formula & system & method & remark & result \\
\hline
SiO₂(101) in the α-cristobalite phase functionalized with Si-H groups at 4.9 nm⁻² & RuO4 adsorbed, 1.63 nm² surface unit cell & ωB97M-V//r2SCAN+rVV10 & not checked against measurements; a lower, reacted state exists & ΔE_ads for the molecularly adsorbed state (negative = stable) -0.32 eV \\
clean tungsten (110) surface & reaction Mo(cht)(CO)3 → C10H7MoO3* + H* (by C-H scission; Mo(cht)(CO)3 = tricarbonyl(cycloheptatriene)molybdenum) at a full inhibitor layer of pyridine (bound by pyridine → C5H4N* + ½ H2; 4.7 per nm²), 1.48 nm² surface unit cell, gas-phase pressure of 10 Pa & transition-state theory on optB88-vdW//r2SCAN+rVV10 & not checked against measurements; the inhibitors move aside, over an unknown barrier; the reference layer relaxed to a lower form; with estimated vibrations & common logarithm of the forward reaction rate coefficient (per second, from the adsorbed state) at 250 °C -16.5 \\
OH-terminated amorphous HfO₂ (6.7 OH nm⁻²) & reaction O-[C2H6ClSi]* + Hf(NMe2)4 → O-Hf(NMe2)3* + [C2H6ClSi]NMe2 (Hf(NMe2)4 = tetrakis(dimethylamido)hafnium) at a full inhibitor layer of dichlorodimethylsilane (bound by SiMe2Cl2 + H* → SiC2H6Cl* + HCl; 3.3 per nm²), 1.19 nm² surface unit cell & ωB97M-V//r2SCAN+rVV10 & not checked against measurements; one patch of a glass that a learned potential made & ΔE_rxn (separated reactants → adsorbed products) 0.39 eV \\
clean TiN(100) & reaction [C8H18O3P]* + Ru(tmm)(CO)3 → [C8H18O3P]Ru(tmm)(CO)2* + CO (Ru(tmm)(CO)3 = tricarbonyl(trimethylenemethane)ruthenium) at a full inhibitor layer of octylphosphonic acid (bound by OctPO3H2 → PC8H18O3* + ½ H2; 5.0 per nm²), less one molecule per cell,, 1.78 nm² surface unit cell & optB88-vdW//r2SCAN+rVV10 & not checked against measurements; from a constrained structure, not a true saddle & apparent barrier (transition state vs. separated reactants) 3.27 eV \\
clean ruthenium (0001) surface & tricarbonyl(trimethylenemethane)ruthenium adsorbed on a full inhibitor layer of 1-octanethiol (bound by OctSH → C8H17S* + ½ H2; 5.7 per nm²), 1.57 nm² surface unit cell & optB88-vdW//r2SCAN+rVV10 & not checked against measurements & ΔE_ads for the molecularly adsorbed state (negative = stable) -0.42 eV \\
clean copper (111) surface & reaction [C6H6N]* + Hf(MeCp)2Me2 → Me* + [C6H6N]Hf(MeCp)2Me (Hf(MeCp)2Me2 = dimethylbis(methylcyclopentadienyl)hafnium) at a full inhibitor layer of aniline (bound by aniline → C6H6N* + ½ H2; 5.4 per nm²), 1.48 nm² surface unit cell, gas-phase pressure of 10 Pa & transition-state theory on r2SCAN+rVV10 & not checked against measurements; a surface atom is drawn up, over an unknown barrier; the separated products may be too high; with estimated vibrations & −kB d ln k_des/d(1/T) of the gaseous product at 250 °C 1.19 eV; log10 of the pre-exponential factor for product desorption in s⁻¹ at 250 °C 19.0; log10 of the rate coefficient for desorption of the gaseous product in s⁻¹ at 250 °C 7.6 \\